DFT results

According to SCAN, an In-for-Sn substitution (next to 4 Sn) in monoclinic Sn5Ge3Si2 [#8] (1/15 substitution) (remark: doubtful: it includes the strain energy of another functional's geometry) has a substitutional energy of -0.06 eV. At the PBE level, a monoclinic AgCuO2(010) slab [#12] (4.2 Å slab) shows a DOS within ~0.2 eV of EF of 1.166 states/eV per atom.